Calculated properties

Compound & Symmetry & System & Theory & Heat of formation [eV/atom] & expt. \\
\hline
hexagonal strontium oxide & P6$_3$/mmc & initialized in the wurtzite phase & DFT (PBEsol) & -2.74 & SrO (Fm-3m): formation enthalpy -603 kJ/mol (298 K) \\
HgF2 & Fm-3m & - & DFT (PBEsol) & -1.45 & formation enthalpy -418 kJ/mol (298 K) \\
tetragonal Hf$_3$NbCN$_3$ & P4/mmm & - & r2SCAN+D3(BJ)-ATM+SOC & -1.62 & - \\
orthorhombic MgZn$_2$Cd$_4$O$_7$ & Imm2 & - & DFT (PBEsol) & -1.36 & - \\
hexagonal Ti$_2$RhPtAl$_2$ & P-6m2 & - & rev-vdW-DF2 & -0.85 & - \\
rhombohedral Sr$_2$AuO$_2$Br & R-3m & - & r2SCAN meta-GGA & -2.27 & - \\
orthorhombic Nb$_6$CuAg$_3$ & Amm2 & - & HSE06 hybrid DFT & 0.11 & - \\
tetragonal CuNiBi$_2$In$_8$ & I4/mmm & - & MACE-MPA-0 (machine-learned potential) & 0.01 & - \\
Al4N2AsSb & Pmm2 & - & PET-MAD-S 1.6 (machine-learned potential) & -0.55 & - \\
tetragonal AgHg$_2$AlTe$_4$ & I-42m & - & DFT (PBEsol) & -0.22 & - \\
orthorhombic LaPdCu$_4$ & Cmmm & - & r2SCAN meta-GGA & -0.32 & - \\
Mg2CdZnS4 & P-42m & - & DFT (PBEsol) & -1.05 & - \\